crystal & space group & theory & remark & result \\
\hline
MgGa$_{2}$GeO$_{6}$ & R$\bar{3}$, no. 148 & HSE06+BSE & - & power reflection coefficient at 589 nm 10.44 %; real part of the complex refractive index at 589 nm 1.955 \\
Sn$_{4}$PbHgSe$_{6}$ & C2/m, no. 12 & r2SCAN & - & power reflection coefficient at 589 nm 54.54 %; real part of the complex refractive index at 589 nm 4.937; extinction coefficient k at 589 nm 2.862; real part of the complex refractive index at 193 nm 0.936; extinction coefficient k at 193 nm 1.538 \\
PtGe (platinum monogermanide) & P6$_{3}$/mmc, no. 194 & AM05 & - & power reflection coefficient at 589 nm 60.53 %; real part of the complex refractive index at 589 nm 2.269; extinction coefficient k at 589 nm 3.508; real part of the complex refractive index at 193 nm 1.599; extinction coefficient k at 193 nm 2.304 \\
V$_{2}$In & Cmcm, no. 63 & TM & doubtful: the cell isn't fully relaxed & power reflection coefficient at 589 nm 55.71 %; real part of the complex refractive index at 589 nm 3.760; extinction coefficient k at 589 nm 3.361; real part of the complex refractive index at 193 nm 1.546; extinction coefficient k at 193 nm 2.397 \\